Simulation summary

Hg$_{2}$AsCl$_{2}$ (space group C2/m, #12) was studied in DFT (r2SCAN), where its r2SCAN band gap before spin-orbit correction equals 1.72 eV.

Within DFT (r2SCAN), C$_{10}$H$_{17}$O$_{2}$PS (space group C2, #5) is found to have a r2SCAN band gap before spin-orbit correction of 5.26 eV.

Within DFT (r2SCAN), SrLaCuTe$_{3}$ (space group Cmcm, #63) is found to have a r2SCAN band gap before spin-orbit correction of 1.09 eV.

GeAtBr (space group P3m1, #156) was studied in DFT (r2SCAN), where its r2SCAN band gap before spin-orbit correction equals 2.00 eV.

VOCl3 (space group Pnma) was studied in DFT (r2SCAN), where its r2SCAN band gap before spin-orbit correction equals 2.85 eV.

Within DFT (r2SCAN), In$_{4}$SnSe$_{8}$ (space group R3m, #160) is found to have a r2SCAN band gap before spin-orbit correction of 0.15 eV.

Sr$_{5}$Ga$_{6}$O$_{14}$ (space group P2$_{1}$/c, #14) was studied in DFT (r2SCAN), where its r2SCAN band gap before spin-orbit correction equals 3.69 eV.

C$_{8}$H$_{13}$NO$_{2}$ (space group P2$_{1}$, #4) was studied in DFT (r2SCAN), where its r2SCAN band gap before spin-orbit correction equals 3.81 eV.

Sr$_{2}$ZrF$_{8}$ (space group C2/m, #12) was studied in DFT (r2SCAN), where its r2SCAN band gap before spin-orbit correction equals 6.20 eV.

C$_{14}$H$_{4}$N$_{4}$F$_{6}$ (space group P$\bar{1}$, #2) was studied in DFT (r2SCAN), where its r2SCAN band gap before spin-orbit correction equals 2.29 eV.

Within DFT (r2SCAN), Ba$_{5}$SnS$_{6}$ (space group C2/m, #12) is found to have a r2SCAN band gap before spin-orbit correction of 2.11 eV.

K2SrGeO4 (space group I-4) was studied in DFT (r2SCAN), where its r2SCAN band gap before spin-orbit correction equals 3.70 eV.